DFT results

reduced-density amorphous InGaZnO4 (ρ = 5.53 g cm⁻³), Ga atom (bonded to 4 O; 2.49 Å from the defect) at interstitial H (charge +1; as a hydroxyl; nearest metals Ga at 2.4 Å, Ga at 2.5 Å, In at 2.7 Å, Ga at 2.8 Å and In at 3.5 Å) | LAK on r2SCAN geometries (remark: such values missed their lab check; a learned potential made the glass) | nuclear quadrupole coupling constant C_Q of ⁷¹Ga: -22.7 MHz